alpha-cristobalite SiO2 (101) surface carrying 4.9 × 10¹⁴ single silanols/cm², band of the bend of OH bonded to Hf (mixed with the torsion of OH bonded to Si; one mode per cell) at the reacting site before the step O-HfCl2(OH)* + H2O → O-HfCl(OH)2* + HCl (earlier: HfCl4 binds at O-H and loses Cl as HCl, then H2O replaces the grafted group's Cl with OH, releasing HCl), cell covering 1.6 square nanometres; r2SCAN+rVV10; portion of the band attributable to the stated motion: 59 %
β-Si3N4(0001) with 6.0 NH2 and 6.0 NH per nm², band of the bend of NH bonded to Ru and Si (mixed with the bend of CH bonded to two C and Ru; the higher in wavenumber of 2 such; one mode per cell) at the reacting site after the step N-H* + Ru(EtCp)(dmpd) → N-Ru(EtCp)* + Hdmpd (dmpd = 2,4-dimethylpentadienyl), 1.5 nm² cell; r2SCAN+rVV10 (remark: the product may have lower forms); portion of the band attributable to the stated motion: 48 %
clean Ir(111), band of the skeletal bend at CH bonded to two C and Ir (the 2nd highest in wavenumber of 3 such; 2 modes per cell) at the reacting site before the step C5H5* + H* → CpH (earlier: CpH dissociates at a bond to H), cell covering 1.0 square nanometres; r2SCAN+rVV10; portion of the band attributable to the stated motion: 74 %
surface-hydroxylated α-Al2O3(0001) with bridge-bonded OH at an areal density of 15.3 nm⁻², band of the antisymmetric deformation of CH3 bonded to C (mixed with the scissor of CH2 bonded to two C; 2 modes per cell) at the reacting site after the step O-H* + Si(nPr)Cl3 → O-Si(nPr)Cl2* + HCl, cell covering 1.4 square nanometres; r2SCAN+rVV10 (remark: the product may have lower forms); portion of the band attributable to the stated motion: 72 %
clean Ru(0001), band of the rock of CH3 bonded to C (the 3rd highest in wavenumber of 4 such; 2 modes per cell) at the reacting site after the step AlMe2(OiPr) → AlMe(OiPr)* + Me*, cell covering 1.0 square nanometres; r2SCAN+rVV10 (remark: the product may have lower forms); portion of the band attributable to the stated motion: 71 %